First-principles data

With DD-PBE0 on HSE06 geometries, we obtain for the Li_Ga–Al_Ga pair in gallium nitride GaN (charge 0, spin 1, about C1 symmetry, nucleus: Ga with 4 N at 1.93 to 1.95 Å, 1.95 Å from the atom with the most spin, the higher in isotropic coupling's size of 2 such) (remark: the isotropic part lacks core polarization) an isotropic ⁶⁹Ga hyperfine coupling a of -49.7 MHz and an axial ⁶⁹Ga hyperfine coupling b (A∥ = a + 2b) of 0.85 MHz.